{"formula": "monoclinic ordered Sn0.125Ge0.875", "sg": "C2/m, no. 12", "xc": "HSE", "DOS near E_F (about ±0.4 eV) [states/eV per atom]": 0.023}
{"formula": "orthorhombic Sr2Ir4InGe3", "sg": "C222, no. 21", "case": "As substitutional on Ge (4-fold site), 1/9 substitution", "xc": "HSE", "DOS near E_F (about ±0.4 eV) [states/eV per atom]": 0.360}
{"formula": "trigonal ordered Hf0.5Zr0.5SeTe", "sg": "P3m1, no. 156", "xc": "vdW-DF3-opt2", "remark": "doubtful", "DOS near E_F (about ±0.4 eV) [states/eV per atom]": 0.284}
{"formula": "tetragonal MgHfPt2As2", "sg": "I-42d, no. 122", "xc": "r²SCAN", "DOS near E_F (about ±0.4 eV) [states/eV per atom]": 0.071}
{"formula": "tetragonal YC2", "xc": "OFR2", "DOS near E_F (about ±0.4 eV) [states/eV per atom]": 0.264}
{"formula": "TiNbWN3", "sg": "P-6", "xc": "GGA-PBEsol", "DOS near E_F (about ±0.4 eV) [states/eV per atom]": 0.089}
{"formula": "Fe2Al3Si", "sg": "Fd-3m", "case": "Ga substituting for Al, 1 in 12", "xc": "r²SCAN", "DOS near E_F (about ±0.4 eV) [states/eV per atom]": 0.533}
{"formula": "tetragonal V5Mo3", "sg": "P4/mmm, no. 123", "xc": "GGA-PBEsol", "DOS near E_F (about ±0.4 eV) [states/eV per atom]": 1.076}
{"formula": "Hf4ZrRh", "sg": "P4/mmm", "xc": "LDA", "DOS near E_F (about ±0.4 eV) [states/eV per atom]": 1.038}
{"formula": "rhombohedral MgNi2In4", "sg": "R-3m, no. 166", "case": "Zn substitutional on Ni, 1/8 substitution", "xc": "LDA", "DOS near E_F (about ±0.4 eV) [states/eV per atom]": 0.449}
{"formula": "hexagonal Zr5AlSn3", "sg": "P63/mcm, no. 193", "case": "B substitutional on Al, 1/4 substitution", "xc": "LDA", "DOS near E_F (about ±0.4 eV) [states/eV per atom]": 0.675}
{"formula": "orthorhombic YPd2Ga", "sg": "Pnma, no. 62", "xc": "r²SCAN+D3(BJ)-ATM", "DOS near E_F (about ±0.4 eV) [states/eV per atom]": 0.479}